Calculated properties

Ti2MnSe6 in C2/m | GGA-PBEsol | theoretical energy gap 0.00 eV
smirnite (Bi$_{2}$TeO$_{5}$), hafnium atom occupying a bismuth lattice site (3-fold site), 1 of 8 replaced | rVV10 | ΔE$_{sub}$ -4.80 eV